First-principles data

Within DFT-PBE, a neutral vacancy on the Si sublattice (site 1 of 11) in GeSi11 (space group P3m1) (calculated in a cell of 48 atoms) is found to have a computed maximum gap around the Fermi energy of 0.499 eV and a computed HOMO-LUMO energy gap ΔEHL of 0.499 eV.
A neutral In-on-Ga antisite (site 2 of 3) in InGa3Al2N6 (space group P3m1) (36-atom cell) was studied in PBE+D4, where its computed maximum gap around the Fermi energy equals 1.249 eV and its computed HOMO-LUMO energy gap ΔEHL equals 1.249 eV.